DFT results

compound, space group, theory, remark, net magnetic moment μ [μB per atom]
SrFe2Sb2, "P-3m1, No. 164", DFT-PBEsol, -, 1.0
V6CuAu, "Pm-3, No. 200", DFT-PBEsol, doubtful, 0.2